Task: estimate the perturbation theory for the dielectric response (r²SCAN) result for defect chalcopyrite HgGa2Se4 [I-4].
Answer: high-frequency relative permittivity used in polaron modelling 7.61

Task: estimate the perturbation theory for the dielectric response (r²SCAN) result for InGeBr3 [R3c].
Answer: high-frequency relative permittivity used in polaron modelling 5.86

Q: What does perturbation theory for the dielectric response (r²SCAN) give for Rb2PtP2 [Cmcm]?
A: The high-frequency relative permittivity used in polaron modelling is 7.01.

Task: estimate the perturbation theory for the dielectric response (r²SCAN) result for CdI4Li2 [I-42m, tetragonal].
Answer: high-frequency relative permittivity used in polaron modelling 3.57

Q: What does perturbation theory for the dielectric response (r²SCAN) give for ClF2GeLi [P21/m, monoclinic]?
A: The high-frequency relative permittivity used in polaron modelling is 2.89.

Task: estimate the perturbation theory for the dielectric response (r²SCAN) result for α-SnSe [Pnma].
Answer: high-frequency relative permittivity used in polaron modelling 15.09

Task: estimate the perturbation theory for the dielectric response (r²SCAN) result for KMgP [P4/nmm, tetragonal].
Answer: high-frequency relative permittivity used in polaron modelling 5.34

Task: estimate the perturbation theory for the dielectric response (r²SCAN) result for BaSc2Te4 [Pnma, orthorhombic].
Answer: high-frequency relative permittivity used in polaron modelling 9.42

Q: What does perturbation theory for the dielectric response (r²SCAN) give for CdIn2Se4 [I-42m]?
A: The high-frequency relative permittivity used in polaron modelling is 6.81.

Q: What does perturbation theory for the dielectric response (r²SCAN) give for AsCd3I3 [Pm, monoclinic]?
A: The high-frequency relative permittivity used in polaron modelling is 5.41.

Task: estimate the perturbation theory for the dielectric response (r²SCAN) result for ordered BiI2.5Cl0.5 [Cm, monoclinic].
Answer: high-frequency relative permittivity used in polaron modelling 6.12

Task: estimate the perturbation theory for the dielectric response (r²SCAN) result for Br3GeNa [Cc, monoclinic].
Answer: high-frequency relative permittivity used in polaron modelling 4.10